First-principles data

Within PBEsol, TiCo4Ge3 (space group I4/mmm) (+2.4% biaxial strain in the (001) plane) is found to have a volume per atom of 12.1 Å^3/atom.
Li3MoO3Cl3 (space group R3) was studied in HSE06, where its calculated Eg equals 4.05 eV.